Calculated properties

| Compound | Symmetry | Case | Functional | m*_DOS (holes, G0W0) [mₑ] |
|---|---|---|---|---|
| ilmenite-type ZnGeO₃ | - | - | G0W0 from r2SCAN, with spin-orbit coupling where it matters, at 300 K | 8.84 |
| ordered CdSb₀.₅As₁.₅ | C2 | start: r²SCAN, carriers: holes | G0W0 from r2SCAN, with spin-orbit coupling where it matters, at 300 K | 0.30 |
| Zn₂Sc₃SbS₈ | R3̄m | start: r²SCAN, carriers: holes | G0W0 from r2SCAN, with spin-orbit coupling where it matters, at 300 K | 3.57 |
| ThRuP₈ | P3̄1c | start: r²SCAN, carriers: holes | G0W0 from r2SCAN, with spin-orbit coupling where it matters, at 300 K | 3.12 |